Calculated properties

formula  system  theory  remark  result
amorphous indium zinc oxide with an atomic In:Zn ratio of 2:1  O atom (bonded to 2 In and 2 Zn; 3.62 Å from the defect) at interstitial H (charge +1; as a hydroxyl; nearest metals In at 2.6 Å, Zn at 2.6 Å, In at 2.7 Å, In at 2.7 Å and In at 3.0 Å)  LAK on r2SCAN geometries  such values missed their lab check; a learned potential made the glass; includes a lasting rearrangement of the glass  ¹⁷O QCC (C_Q) -3.10 MHz
aqueous conversion of [Hf(C7H4O3)(H2O)6]²⁺ (square antiprismatic, singlet, ligand bound by 1 carboxyl O and 1 phenolic O) to [Hf(C7H5O3)(OH)(H2O)5]²⁺ (dodecahedral, singlet, ligand bound by 2 carboxyl O, protonated at phenolic O)  balanced by liquid water; ligand, in any protonation state: salicylate  PBE0-D3(BJ)/SMD//B3LYP-D4 with no outer waters  not checked against measurements  ΔG⦵ at 25 °C -0.8 kJ/mol
amorphous In-Ga-Zn oxide (In:Ga:Zn = 5:1:3)  In atom (bonded to 6 O; to 5 O without the defect; 3.09 Å from the defect) at interstitial H (charge -1; as a hydroxyl; nearest metals Zn at 2.3 Å, In at 2.6 Å, Ga at 2.8 Å, In at 2.9 Å and Zn at 3.0 Å)  HSE06 on r2SCAN geometries  such values missed their lab check, which had only other elements; a learned potential made the glass; it may ionize in a larger cell; metals trap two of the electrons, and in HSE06 such forms are almost never as stable as charge +1  quadrupole coupling constant C_Q of ¹¹⁵In -176 MHz
HfSiO4 on Si(001)  Si atom (bonded to 1 O at 1.67 Å, 2 Si at 2.36 to 2.37 Å and 1 Hf at 2.79 Å; 1.3 Å from the defect's centre; 0.4 Å into the Si from the interface) at an O vacancy (charge 0; 0.4 Å into the amorphous HfSiO4 from the interface) in a stack  hybrid DFT (HSE06)  one small model of the interface  ground-state Si partial charge from intrinsic atomic orbitals 0.31 e
Ti substituting for Sc at the coincidence interface of Al3Sc(111) with Ti(0001)  A = 0.87 nm² per solute, coincidence lattice of 1:4 surface meshes, azimuthal rotation 0°, Ti strained by -1.6% and -1.6%  RPBE  the same calculation in r2SCAN missed its lab check; an idealized interface, with no sites tried inside the Ti; the conductor would break within itself first  change in ideal work of separation per segregant atom, Rice-Wang thermodynamic model, segregant on the Al3Sc fracture surface (negative if embrittling) 0.12 eV
bixbyite (Ia-3) Y2O3 with a hydroxylated (111) face carrying bridging OH at an areal density of 3.1 nm⁻²  surface Y atom (bonded to 6 O, and to O of the adsorbate; 1.2 Å below the adsorbate-free surface's top heavy atom) beside reacted MoO2Cl2 (split into ClMoO2 (on O and Y) and Cl (on Y)), 0.52 nm⁻² coverage  r2SCAN ΔSCF on r2SCAN+rVV10 geometries  its lab check passed, but had no case like this; its calibration, in a metal, may not carry over; other products may be lower; less sure for a transition metal in a compound  EB(Y 3d5/2) (adsorbate-free surface E_vac = 0, calibrated to one experimental line) 160.33 eV
cubic diamond (carbon)  O_C, total spin moment of 1 μB in the +1 charge state and 0 μB in the 0 charge state  DD-r2SCAN  the spin is unsure; may be a broken-symmetry spin state  configuration coordinate displacement ΔQ for the +1/0 transition 1.58 amu^½ Å; maximum ionic displacement between the +1 and 0 charge states 0.29 Å
gaseous AsMe2(SiMe3)  name: dimethyl(trimethylsilyl)arsine  binary-encounter-Bethe (BEB) theory on G0W0 levels//ωB97X-D3(BJ)  this method missed its lab check  total electron-impact ionization cross section at the peak 24.6 Å²